Crystal; Space group; Case; Method; Remark; Result
rhombohedral FeCu2Au; R-3m, no. 166; lattice fixed to that of FePd2Au; r2SCAN meta-GGA; -; "mean density of states in a window of roughly ±0.2 eV centred on E_F 0.620 states/eV per atom; avg. Fermi velocity v_F 4.577 10⁵ m/s; spin polarization around the Fermi energy -53.45 %; maximum local spin moment 3.180 Bohr magnetons"
orthorhombic SnPb3; Pmmn, no. 59; -; HSE06 hybrid DFT; -; mean density of states in a window of roughly ±0.2 eV centred on E_F 0.174 states/eV per atom
CdSnSSe; Pmm2; at 4 GPa; optB86b-vdW; -; mean density of states in a window of roughly ±0.2 eV centred on E_F 0.274 states/eV per atom
cubic VAl4; Im-3m, no. 229; -; r2SCAN+SOC; doubtful; mean density of states in a window of roughly ±0.2 eV centred on E_F 0.565 states/eV per atom
trigonal Sn3S4Te2; P3m1, no. 156; -; r2SCAN+rVV10; -; mean density of states in a window of roughly ±0.2 eV centred on E_F 0.264 states/eV per atom
Ni3Co4Al; P4/mmm; -; SCAN; -; "mean density of states in a window of roughly ±0.2 eV centred on E_F 0.714 states/eV per atom; spin polarization around the Fermi energy -64.48 %; maximum local spin moment 1.850 Bohr magnetons"
tetragonal MgPd2Ag; P4/mmm, no. 123; -; r2SCAN meta-GGA; -; "mean density of states in a window of roughly ±0.2 eV centred on E_F 0.246 states/eV per atom; avg. Fermi velocity v_F 8.171 10⁵ m/s; arithmetic mean of the Voigt and Reuss shear moduli 42.83 GPa; Young's modulus (Voigt–Reuss–Hill average) 115.2 GPa; stiffness matrix element C11 177.2 GPa; stiffness matrix element C12 76.17 GPa"
Ni2ZnSn4; R-3m; -; GGA-PBEsol; -; mean density of states in a window of roughly ±0.2 eV centred on E_F 0.383 states/eV per atom